Task: estimate the LAK on r2SCAN geometries result for an O atom (of a hydroxyl; neighbours Zn at 1.99 Å (which has 4 O), In at 2.18 Å (6 O), Zn at 2.31 Å (5 O); H at 0.978 Å; 0.98 Å from the defect) at interstitial H (charge +1; as a hydroxyl; nearest metals Zn at 2.3 Å, In at 2.5 Å, Zn at 2.6 Å, Ga at 2.6 Å and Zn at 2.8 Å) in amorphous InGaZnO₄ (remark: such values missed their lab check; a learned potential made the glass).
Answer: nuclear quadrupole coupling constant C_Q of ¹⁷O -6.66 MHz and η (EFG) 0.67